Simulation summary

Σ19 (32-50)[0001] symmetric tilt grain boundary in hcp Ru by r2SCAN + Landauer transport (remark: this method missed its lab check; a lower structure may exist) => areal resistance 0.409 fΩ m², average electron reflection coefficient 37.6 %, Landauer conductance per unit area 0.9185 ×10¹⁵ S/m²
the reaction SiHN(C(CH3)(NCH(CH3)2))(CH(CH3)2)* → SiN(C(CH3)(NCH(CH3)2))(CH(CH3)2)* + H* on Co/Si-terminated CoSi2(110) by rev-vdW-DF2 (remark: not checked against measurements) => surface reaction energy ΔE, each adsorbate in its own cell -0.55 eV
atomic H adsorbed on Ge(111), with one H on each top Ge atom, coverage 0.80 per nm² by r2SCAN+rVV10 (remark: at best metastable, as a reacted form is lower in r2SCAN+rVV10; a bond of the surface opens) => sum of the net atomic Bader charges over the adsorbate -0.33 e, adsorption-induced vacuum level shift 0.05 eV, absolute value of the Hirshfeld magnetic moment on the adsorbate 0.03 μB
AlCl3I adsorbed on Al/Sc-terminated Al3Sc(111) by rev-vdW-DF2 => Bader net charge Q_ads -0.79 e, adsorption-induced work function shift Δφ for a surface area of 1.16 nm² per adsorbate 0.73 eV, highest adsorbate normal-mode frequency (harmonic approximation) 549 cm⁻¹
gaseous PEt⁻, doublet, anion of: ethylphosphorus by ωB97X-D3(BJ) => zero-point vibrational energy 1.743 eV, harmonic wavenumber of the lowest-frequency vibration 238 cm⁻¹, highest normal-mode frequency (harmonic) 3111 cm⁻¹
aqueous cleavage of the Ga-O bond of Ga(OH)2(H2O)-OIn(OH)2(H2O) (a cluster model of an oxide of In, Ga, Zn or Sn, such as IGZO or ITO) by oxalic acid, 3 further explicit waters, etchant at 1 mol/L, a path on which the metal first binds the new group by ωB97M-V/SMD//B3LYP-D4 (remark: this method missed its lab check; the metal has fewer neighbors than in many solids, so may react far more easily than its film; the metal may hold too few waters; ωB97M-V's barriers on metals are below measured ones; forms with a further bridge, which can be much lower, were left out) => Δ‡G at 25 °C (greatest increase from the reactants or any preceding local minimum) 42.9 kJ/mol, common logarithm of the transition-state theory (TST) rate per bond per second in 1 molar etchant at 25 °C 5.3
unsupported 2-cation-layer HfO2 (100) slab cleaved from the centrosymmetric orthorhombic Pbcn phase, indexed on a 4.9 × 5.7 × 5.2 Å cell, bare by LDA on r2SCAN+rVV10 geometries (remark: not checked against measurements; the film left that phase as it relaxed, and what it became depends on the search) => surface excess energy per unit area relative to the parent crystal, averaged over both sides 1.501 J/m2, relative energy ΔE referenced to monoclinic P21/c bulk 1576.3 meV per cation, size of the vacuum-level shift from one face to the other 0.00 eV
indium gallium oxide (amorphous, 2 In per 1 Ga), Ga atom (bonded to 4 O at 1.81 to 1.86 Å), defect-free, quenched sample 2 by r²SCAN (remark: such values missed their lab check; a learned potential made the glass) => ⁷¹Ga QCC (C_Q) 12.7 MHz, quadrupolar asymmetry 0.74
intralayer Mo interstitial in freestanding monolayer 2H-MoS2 under 2% biaxial compressive strain by rev-vdW-DF2 (remark: the same atoms are lower as another defect; such values missed their lab check) => (0/+) level relative to the valence band maximum 0.02 eV, (0/+) level's depth below the conduction band minimum 1.79 eV, (+1/0) transition level referenced to vacuum -6.04 eV, (-/0) level relative to the valence band maximum 1.99 eV, (-/0) level's depth below the conduction band minimum -0.18 eV, (0/-1) transition level referenced to vacuum -4.08 eV
diamond cubic Si (Fd-3m), interstitial C, charge -1, spin 1/2, about Cs symmetry, nucleus: Si with 4 Si at 2.37 to 2.44 Å, 3.36 Å from the atom with the most spin by PBEsol on HSE06 geometries => spin-up minus spin-down electron count in the atom's Voronoi cell 0.035 electrons
4H-SiC (P63mc), boron-fluorine pair (B_C–F_i), 4H polytype, charge 0, Cs symmetry, local vibrational mode: the highest of 2, shared by the defect's B and F by r²SCAN (remark: may lie within the host's longitudinal optical band) => isotopic shift Δν in the harmonic approximation (¹⁰B relative to ¹¹B at the B atom of the defect) 20.3 cm⁻¹
Cl-covered W(110) (5.3 Cl atoms per nm² on the terrace), etch step *WCl5 + *Cl → WCl6(g) (the W is an adatom, and takes Cl from the terrace), 1.13 nm² cell by r2SCAN+rVV10 (remark: not checked against measurements) => reaction energy with the separated products as the final state 6.39 eV, surface reaction energy before product desorption 2.84 eV, reaction energy of the product desorption step 3.55 eV, reaction energy to the adsorbed product in its lowest form found 1.38 eV, ΔE_des of the volatile product from its most stable adsorbed configuration located 5.01 eV
B/h-BN (one atom on a pristine free-standing monolayer), at the transition state for passing through by r2SCAN+rVV10 (remark: bonds of the sheet break open; changing places with one of the sheet's atoms may be far easier) => absolute height relative to the sheet midplane 0.93 angstrom, B Bader charge 0.49 e, magnetic moment in the PAW sphere of B 0.09 μB, nearest-neighbor distance from guest B to sheet N 1.32 angstrom, shortest distance from the guest B to the sheet's B 1.57 Å, maximum atomic displacement in the sheet 1.98 angstrom
gas-phase reaction Ru(EtCp)(dmpd) → Ru(EtCp) + dmpd, dmpd: 2,4-dimethylpentadienyl by a collision-limit estimate on CCSD(T)//PBE0-D3(BJ) (remark: not checked against measurements) => log10(k∞,max/s⁻¹) at 200 °C -37.9, log10(k∞,max/s⁻¹) at 300 °C -27.5, log10(k∞,max/s⁻¹) at 400 °C -20.2
porous organosilicate glass (SiCOH) with a CH3:Si ratio of 2:3 (Si27C18O45H54 model), reaction Si-O + NH3 → Si-NH2 + H-O of one molecule with one Si-O bond, at one 1.63 Å bond picked for a low product, with the attacked Si bonded to 3 O and 1 C, and the leaving O to 2 Si at an angle of 138° to the bond by r2SCAN+rVV10 (remark: this method missed its lab check on reaction energies; the glass is a bond-switching model) => Gibbs free energy of reaction at 25 °C with each gas at 1 bar 0.68 eV, Gibbs free energy of reaction at 400 °C with each gas at 1 bar 1.27 eV, Gibbs free energy of reaction at 900 °C with each gas at 1 bar 2.00 eV
amorphous In-Ga-Zn oxide (In:Ga:Zn = 1:1:4), In atom (bonded to 6 O; to 5 O without the defect; 3.14 Å from the defect) at an O vacancy (charge +2; the missing O was bonded to 2 Ga and 1 Zn; nearest metals Zn at 2.6 Å, Ga at 3.0 Å, Zn at 3.1 Å, Ga at 3.1 Å and In at 3.1 Å) by HSE06 on r2SCAN geometries (remark: such values missed their lab check, which had only other elements; a learned potential made the glass; includes a lasting rearrangement of the glass) => ¹¹⁵In quadrupolar coupling constant C_Q 274 MHz